Calculated properties

| crystal | space group | case | theory | remark | result |
|---|---|---|---|---|---|
| ScAl7N8 | Cm | B on N's site, an ordered alloy, on the 2a site with 4 Al neighbours at a mean 1.94 Å | r2SCAN with HSE06 band edges | such peaks were too low in GaN | peak emission energy Eem for hole capture at charge -1 (if radiative) 2.08 eV |
| CuAu-ordered GaAlAs2 | P-4m2 | Ru(Al), chemically ordered alloy | r2SCAN with HSE06 band edges | such peaks were too low in GaN | PL peak position for radiative electron capture by the +1 charge state 0.74 eV |
| zeta-Nb2O5 | - | H(i) | r2SCAN with HSE06 band edges + a polaron self-interaction correction | a lower state may be missing; such peaks were too low in GaN; not checked against measurements | peak emission energy Eem for hole capture at charge 0 (if radiative) 2.99 eV |
| 4H-SiC | P63mc | Ru(i) | r2SCAN with HSE06 band edges | a lower state may be missing; a charge may not be stable; such peaks were too low in GaN | peak emission energy Eem for hole capture at charge +1 (if radiative) 1.92 eV |